OsPd₈Au₃Sn₁₂ [P2/m] / r2SCAN / ΔHf: -0.33 eV per atom
half-Heusler MgAgSb / r2SCAN+rVV10 / density: 6.19 g/cc / energy relative to the most stable decomposition products: 20 meV atom⁻¹ / cohesion energy: 2.85 eV per atom / electronic DOS g(EF): 0.12 per eV per atom